PBEsol ΔSCF on r²SCAN+rVV10 geometries predicts that a surface Ir atom (bonded to H and 9 Ir; 1.2 Å below the adsorbate-free surface's top heavy atom; one of 2 alike) beside intact adsorbed SiMe2(NMe2)2 on (2×2)-O_fcc/Ir(111) at θ_O = 0.25 (adsorbate coverage of 0.98 per nm²) (remark: its lab check passed, but had no case like this) has an Ir 4f7/2 BE (vs. EF, one-point calibration to experiment) of 60.29 eV and a ΔEB(Ir 4f7/2) relative to the substrate line of -0.51 eV.